Computed values

Formula	System	Method	Remark	Result
lone potassium atom on a free-standing one-layer 1H-WS2 membrane with one missing S atom in the top face	deposited from above, final relaxed position	r2SCAN+rVV10	-	K Bader charge 0.88 e; μ_K (Hirshfeld) 0.01 Bohr magnetons; total magnetic moment 1 Bohr magnetons; d_min(K–W) 3.70 Å
potassium interstitial in amorphous La2Si2O7	charge state +1, averaged over the lowest-energy site in each cell	r2SCAN	a learned potential made the glass	K Bader charge 0.84 e; total magnetic moment 0 Bohr magnetons